{"compound": "monoclinic hafnium(IV) oxide", "system": "substitutional La impurity at the Hf site (La_Hf), charge +2, spin 3/2, about C1 symmetry, nucleus: O with 3 Hf at 2.09 to 2.24 Å and 1 O at 2.31 Å, 8.01 Å from the atom with the most spin", "method": "hybrid DFT (HSE06)", "remark": "a lower, rearranged state exists", "principal ¹⁷O hyperfine value (smallest in size) [MHz]": 3.83, "principal ¹⁷O hyperfine value (middle in size) [MHz]": 4.30, "principal ¹⁷O hyperfine value (largest in size) [MHz]": -62.1, "core-polarization part of the isotropic ¹⁷O hyperfine coupling [MHz]": 18.9}
{"compound": "α-aluminum(III) oxide", "system": "Hf–Hf defect pair (Hf_Al–Hf_Al), charge +1, spin 1/2, about D3 symmetry, nucleus: O with 3 Al at 1.85 to 2.00 Å and 1 Hf at 2.01 Å, 2.01 Å from the atom with the most spin, mean of 6 alike", "method": "hybrid DFT (HSE06)", "principal ¹⁷O hyperfine value (smallest in size) [MHz]": 0.96, "principal ¹⁷O hyperfine value (middle in size) [MHz]": 1.14, "principal ¹⁷O hyperfine value (largest in size) [MHz]": -4.92, "core-polarization part of the isotropic ¹⁷O hyperfine coupling [MHz]": 0.94}